Computed values

When a Zn atom (bonded to 5 O; to 4 O without the defect; 3.82 Å from the defect) at interstitial H (charge -1; as H on metal; nearest metals Zn at 1.8 Å, In at 1.8 Å, In at 2.6 Å, In at 3.2 Å and Ga at 3.3 Å) in InGaZnO$_{4}$ (amorphous) is calculated with HSE06 on r2SCAN geometries (remark: such values missed their lab check; a learned potential made the glass; usually not the lowest form at this charge; includes a lasting rearrangement of the glass), the quadrupole coupling C_Q of ⁶⁷Zn is -23.8 MHz.